DFT results

| Compound | Symmetry | System | Functional | Remark | Result |
|---|---|---|---|---|---|
| CHfN3Ti3 | R3m | neutral Ti-on-Hf antisite defect, 32-atom cell | optB88-vdW | - | electronic DOS in a window of about ±0.4 eV centered on the Fermi energy 0.377 states/eV per atom |
| Fe2MnNi5Pd4 | Pmm2 | Ni-site Co (next to 4 Fe, 4 Ni and 4 Pd), 5% Co | PBEsol | - | electronic DOS in a window of about ±0.4 eV centered on the Fermi energy 0.829 states/eV per atom; spin polarisation in the vicinity of the Fermi level -40.09 %; total magnetization of the cell 57.79 μ_B; largest local spin magnetic moment μ_spin 3.425 μ_B |
| 1T-TaS2 | P-3m1 | - | r²SCAN+D3(BJ) | - | electronic DOS in a window of about ±0.4 eV centered on the Fermi energy 0.447 states/eV per atom |
| MoS4Ta | C2/m | - | PBE+D3(BJ) | doubtful | electronic DOS in a window of about ±0.4 eV centered on the Fermi energy 0.426 states/eV per atom |
| CsHg2 | Fd-3m | Cs-site K, 1 in 8 | optB88-vdW | doubtful | electronic DOS in a window of about ±0.4 eV centered on the Fermi energy 0.582 states/eV per atom |
| SiSn | P1 | Si-site B (site 4 of 4), 1 in 16 | r2SCAN | - | electronic DOS in a window of about ±0.4 eV centered on the Fermi energy 0.108 states/eV per atom |
| MgIn2Sb | Cm | - | PBE | - | electronic DOS in a window of about ±0.4 eV centered on the Fermi energy 0.347 states/eV per atom |
| Hf4ZrC5 | C2/m | neutral Hf interstitial, 30-atom cell | PBEsol | - | electronic DOS in a window of about ±0.4 eV centered on the Fermi energy 0.225 states/eV per atom |
| MoP | P3m1 | - | PBE | - | electronic DOS in a window of about ±0.4 eV centered on the Fermi energy 0.404 states/eV per atom |
| hP12-B2W | - | neutral W-site vacancy, 48-atom cell | rev-vdW-DF2 | - | electronic DOS in a window of about ±0.4 eV centered on the Fermi energy 0.268 states/eV per atom |
| B33 ZrNi | Cmcm | - | LDA | doubtful: the average over energy may be far from the value at the Fermi level itself, and can even change the other way | electronic DOS in a window of about ±0.4 eV centered on the Fermi energy 0.814 states/eV per atom |
| CuAlSn2O6 | R3 | Zn substituting for Al, 1 in 4 | PBE | - | electronic DOS in a window of about ±0.4 eV centered on the Fermi energy 0.210 states/eV per atom |